Computed values

| crystal | system | method | remark | result |
|---|---|---|---|---|
| gas-phase reaction ZrCp2(OiPr)2 → ZrCp2(OiPr) + OiPr | - | a collision-limit estimate on PBE0-D3(BJ) | not checked against measurements | upper limit of log10 k∞ (k∞ in s⁻¹) at 200 °C -21.4; upper limit of log10 k∞ (k∞ in s⁻¹) at 300 °C -14.0; upper limit of log10 k∞ (k∞ in s⁻¹) at 400 °C -8.8 |
| gas-phase reaction [InCl2(OAc)]2 → 2 InCl2(OAc) | - | a collision-limit estimate on ωB97M(2)//PBE0-D3(BJ) | not checked against measurements | upper limit of log10 k∞ (k∞ in s⁻¹) at 200 °C 7.9; upper limit of log10 k∞ (k∞ in s⁻¹) at 300 °C 9.9; upper limit of log10 k∞ (k∞ in s⁻¹) at 400 °C 11.3 |
| gas-phase reaction ZnCl2 → ZnCl + Cl | - | a collision-limit estimate on ωB97M-V//PBE0-D3(BJ) | not checked against measurements | upper limit of log10 k∞ (k∞ in s⁻¹) at 200 °C -30.5; upper limit of log10 k∞ (k∞ in s⁻¹) at 300 °C -22.2; upper limit of log10 k∞ (k∞ in s⁻¹) at 400 °C -16.4 |
| gas-phase reaction TiCp2(NEt2)2 → TiCp2(NEt2) + NEt2 | - | a collision-limit estimate on r²SCAN-D4//PBE0-D3(BJ) | not checked against measurements | upper limit of log10 k∞ (k∞ in s⁻¹) at 200 °C 3.3; upper limit of log10 k∞ (k∞ in s⁻¹) at 300 °C 6.4; upper limit of log10 k∞ (k∞ in s⁻¹) at 400 °C 8.5 |
| gas-phase reaction IrH(PF3)4 → IrH(PF3)3 + PF3 | - | a collision-limit estimate on PBE0-D3(BJ) | not checked against measurements | upper limit of log10 k∞ (k∞ in s⁻¹) at 200 °C 0.9; upper limit of log10 k∞ (k∞ in s⁻¹) at 300 °C 4.3; upper limit of log10 k∞ (k∞ in s⁻¹) at 400 °C 6.7 |
| gas-phase reaction Ta(iPr)F4 → TaF4 + iPr | - | a collision-limit estimate on r²SCAN-D4//PBE0-D3(BJ) | not checked against measurements | upper limit of log10 k∞ (k∞ in s⁻¹) at 200 °C -7.7; upper limit of log10 k∞ (k∞ in s⁻¹) at 300 °C -3.0; upper limit of log10 k∞ (k∞ in s⁻¹) at 400 °C 0.3 |
| the gas-phase reaction V(NCO)4 → V(NCO)3 + NCO | - | a collision-limit estimate on PBE0-D3(BJ) | not checked against measurements | upper limit of log10 k∞ (k∞ in s⁻¹) at 200 °C -17.2; upper limit of log10 k∞ (k∞ in s⁻¹) at 300 °C -11.0; upper limit of log10 k∞ (k∞ in s⁻¹) at 400 °C -6.6 |
| gas-phase reaction GaH3(OH2) → GaH3 + H2O | - | a collision-limit estimate on ωB97M(2)//PBE0-D3(BJ) | not checked against measurements | upper limit of log10 k∞ (k∞ in s⁻¹) at 200 °C 10.4; upper limit of log10 k∞ (k∞ in s⁻¹) at 300 °C 11.3; upper limit of log10 k∞ (k∞ in s⁻¹) at 400 °C 11.9 |
| the gas-phase reaction SiMe3(OSiH3) → SiMe3 + OSiH3 | - | a collision-limit estimate on CCSD(T)//PBE0-D3(BJ) | not checked against measurements | upper limit of log10 k∞ (k∞ in s⁻¹) at 200 °C -44.8; upper limit of log10 k∞ (k∞ in s⁻¹) at 300 °C -33.7; upper limit of log10 k∞ (k∞ in s⁻¹) at 400 °C -25.9 |
| gas-phase reaction MgCl(NEt2) → MgCl + NEt2 | - | a collision-limit estimate on r²SCAN-D4//PBE0-D3(BJ) | not checked against measurements | upper limit of log10 k∞ (k∞ in s⁻¹) at 200 °C -11.2; upper limit of log10 k∞ (k∞ in s⁻¹) at 300 °C -6.1; upper limit of log10 k∞ (k∞ in s⁻¹) at 400 °C -2.5 |
| gas-phase reaction InF2(OH) → InF(OH) + F | - | a collision-limit estimate on PBE0-D3(BJ) | not checked against measurements | upper limit of log10 k∞ (k∞ in s⁻¹) at 200 °C -29.3; upper limit of log10 k∞ (k∞ in s⁻¹) at 300 °C -21.2; upper limit of log10 k∞ (k∞ in s⁻¹) at 400 °C -15.6 |
| gas-phase reaction ZnCl(NSi2H6) → ZnCl + NSi2H6 | NSi2H6: disilylamido | a collision-limit estimate on r²SCAN-D4//PBE0-D3(BJ) | not checked against measurements | upper limit of log10 k∞ (k∞ in s⁻¹) at 200 °C -20.2; upper limit of log10 k∞ (k∞ in s⁻¹) at 300 °C -13.4; upper limit of log10 k∞ (k∞ in s⁻¹) at 400 °C -8.6 |
| the gas-phase reaction TiCpI3 → TiCpI2 + I | - | a collision-limit estimate on ωB97M-V//PBE0-D3(BJ) | not checked against measurements; unsure, as CCSD(T) disagrees | upper limit of log10 k∞ (k∞ in s⁻¹) at 200 °C -0.8; upper limit of log10 k∞ (k∞ in s⁻¹) at 300 °C 2.5; upper limit of log10 k∞ (k∞ in s⁻¹) at 400 °C 4.8 |
| gas-phase reaction LaCl3(PMe3) → LaCl3 + PMe3 | - | a collision-limit estimate on CCSD(T)//PBE0-D3(BJ) | not checked against measurements | upper limit of log10 k∞ (k∞ in s⁻¹) at 200 °C 5.4; upper limit of log10 k∞ (k∞ in s⁻¹) at 300 °C 7.7; upper limit of log10 k∞ (k∞ in s⁻¹) at 400 °C 9.4 |
| gas-phase reaction Cr(iPr-fmd)3 → Cr(iPr-fmd)2 + iPr-fmd | iPr-fmd: N,N'-diisopropylformamidinato | a collision-limit estimate on ωB97M(2)//PBE0-D3(BJ) | not checked against measurements | upper limit of log10 k∞ (k∞ in s⁻¹) at 200 °C -10.7; upper limit of log10 k∞ (k∞ in s⁻¹) at 300 °C -4.9; upper limit of log10 k∞ (k∞ in s⁻¹) at 400 °C -0.9 |
| the gas-phase reaction Zr(NCO)(OMe)3 → Zr(OMe)3 + NCO | - | a collision-limit estimate on ωB97M-V//PBE0-D3(BJ) | not checked against measurements | upper limit of log10 k∞ (k∞ in s⁻¹) at 200 °C -36.3; upper limit of log10 k∞ (k∞ in s⁻¹) at 300 °C -26.6; upper limit of log10 k∞ (k∞ in s⁻¹) at 400 °C -19.7 |
| the gas-phase reaction Ag(hfac)(thf) → Ag(hfac) + THF | hfac: hexafluoroacetylacetonato, thf: tetrahydrofuran | a collision-limit estimate on ωB97M-V//PBE0-D3(BJ) | not checked against measurements | upper limit of log10 k∞ (k∞ in s⁻¹) at 200 °C 10.1; upper limit of log10 k∞ (k∞ in s⁻¹) at 300 °C 11.7; upper limit of log10 k∞ (k∞ in s⁻¹) at 400 °C 12.7 |
| gas-phase reaction HfCl3(OiPr) → HfCl3 + OiPr | - | a collision-limit estimate on ωB97M-V//PBE0-D3(BJ) | not checked against measurements | upper limit of log10 k∞ (k∞ in s⁻¹) at 200 °C -38.8; upper limit of log10 k∞ (k∞ in s⁻¹) at 300 °C -28.8; upper limit of log10 k∞ (k∞ in s⁻¹) at 400 °C -21.8 |
| the gas-phase reaction AsCl2(hmds) → AsCl2 + hmds | hmds: bis(trimethylsilyl)amido | a collision-limit estimate on r²SCAN-D4//PBE0-D3(BJ) | not checked against measurements | upper limit of log10 k∞ (k∞ in s⁻¹) at 200 °C -10.5; upper limit of log10 k∞ (k∞ in s⁻¹) at 300 °C -5.0; upper limit of log10 k∞ (k∞ in s⁻¹) at 400 °C -1.2 |
| the gas-phase reaction AlH3(C2H4) → AlH3 + C2H4 | - | a collision-limit estimate on r²SCAN-D4//PBE0-D3(BJ) | not checked against measurements | upper limit of log10 k∞ (k∞ in s⁻¹) at 200 °C 10.4; upper limit of log10 k∞ (k∞ in s⁻¹) at 300 °C 11.4; upper limit of log10 k∞ (k∞ in s⁻¹) at 400 °C 12.0 |
| gas-phase reaction GeH3Et → GeH2Et + H | - | a collision-limit estimate on ωB97M-V//PBE0-D3(BJ) | not checked against measurements | upper limit of log10 k∞ (k∞ in s⁻¹) at 200 °C -22.0; upper limit of log10 k∞ (k∞ in s⁻¹) at 300 °C -15.2; upper limit of log10 k∞ (k∞ in s⁻¹) at 400 °C -10.4 |
| gas-phase reaction Ba(NMe2)2 → Ba(NMe2) + NMe2 | - | a collision-limit estimate on ωB97M(2)//PBE0-D3(BJ) | not checked against measurements | upper limit of log10 k∞ (k∞ in s⁻¹) at 200 °C -8.9; upper limit of log10 k∞ (k∞ in s⁻¹) at 300 °C -4.0; upper limit of log10 k∞ (k∞ in s⁻¹) at 400 °C -0.6 |
| gas-phase reaction InCl3(NCMe) → InCl3 + MeCN | NCMe: acetonitrile | a collision-limit estimate on CCSD(T)//PBE0-D3(BJ) | not checked against measurements | upper limit of log10 k∞ (k∞ in s⁻¹) at 200 °C 7.1; upper limit of log10 k∞ (k∞ in s⁻¹) at 300 °C 8.8; upper limit of log10 k∞ (k∞ in s⁻¹) at 400 °C 10.0 |
| gas-phase reaction AlMe(NH2)2 → AlMe(NH2) + NH2 | - | a collision-limit estimate on r²SCAN-D4//PBE0-D3(BJ) | not checked against measurements | upper limit of log10 k∞ (k∞ in s⁻¹) at 200 °C -28.4; upper limit of log10 k∞ (k∞ in s⁻¹) at 300 °C -20.3; upper limit of log10 k∞ (k∞ in s⁻¹) at 400 °C -14.6 |
| gas-phase reaction TiCl(OiPr)3 → Ti(OiPr)3 + Cl | - | a collision-limit estimate on ωB97M-V//PBE0-D3(BJ) | not checked against measurements | upper limit of log10 k∞ (k∞ in s⁻¹) at 200 °C -27.6; upper limit of log10 k∞ (k∞ in s⁻¹) at 300 °C -19.6; upper limit of log10 k∞ (k∞ in s⁻¹) at 400 °C -14.0 |
| gas-phase reaction In(NMe2) → In + NMe2 | - | a collision-limit estimate on ωB97M-V//PBE0-D3(BJ) | not checked against measurements; spin-orbit coupling is treated only roughly | upper limit of log10 k∞ (k∞ in s⁻¹) at 200 °C -9.6; upper limit of log10 k∞ (k∞ in s⁻¹) at 300 °C -5.1; upper limit of log10 k∞ (k∞ in s⁻¹) at 400 °C -1.9 |
| gas-phase reaction TeCl(hmds) → TeCl + hmds | hmds: bis(trimethylsilyl)amido | a collision-limit estimate on r²SCAN-D4//PBE0-D3(BJ) | not checked against measurements; spin-orbit coupling is treated only roughly | upper limit of log10 k∞ (k∞ in s⁻¹) at 200 °C -6.2; upper limit of log10 k∞ (k∞ in s⁻¹) at 300 °C -1.7; upper limit of log10 k∞ (k∞ in s⁻¹) at 400 °C 1.4 |
| gas-phase reaction SiF4(NHMe2) → SiF4 + HNMe2 | - | a collision-limit estimate on ωB97M-V//PBE0-D3(BJ) | not checked against measurements | upper limit of log10 k∞ (k∞ in s⁻¹) at 200 °C 12.1 |
| gas-phase reaction AsH2(OMe) → AsH2 + OMe | - | a collision-limit estimate on PBE0-D3(BJ) | not checked against measurements | upper limit of log10 k∞ (k∞ in s⁻¹) at 200 °C -10.4; upper limit of log10 k∞ (k∞ in s⁻¹) at 300 °C -5.4; upper limit of log10 k∞ (k∞ in s⁻¹) at 400 °C -1.9 |
| gas-phase reaction [Sc(NH2)3]2 → 2 Sc(NH2)3 | - | a collision-limit estimate on ωB97M-V//PBE0-D3(BJ) | not checked against measurements; unsure, as CCSD(T) disagrees | upper limit of log10 k∞ (k∞ in s⁻¹) at 200 °C -9.7; upper limit of log10 k∞ (k∞ in s⁻¹) at 300 °C -4.8; upper limit of log10 k∞ (k∞ in s⁻¹) at 400 °C -1.4 |
| gas-phase reaction VHCl3 → VCl3 + H | - | a collision-limit estimate on PBE0-D3(BJ) | not checked against measurements | upper limit of log10 k∞ (k∞ in s⁻¹) at 200 °C -1.8; upper limit of log10 k∞ (k∞ in s⁻¹) at 300 °C 1.3; upper limit of log10 k∞ (k∞ in s⁻¹) at 400 °C 3.5 |
| the gas-phase reaction NbF4Cl → NbF4 + Cl | - | a collision-limit estimate on r²SCAN-D4//PBE0-D3(BJ) | not checked against measurements | upper limit of log10 k∞ (k∞ in s⁻¹) at 200 °C -24.6; upper limit of log10 k∞ (k∞ in s⁻¹) at 300 °C -17.3; upper limit of log10 k∞ (k∞ in s⁻¹) at 400 °C -12.2 |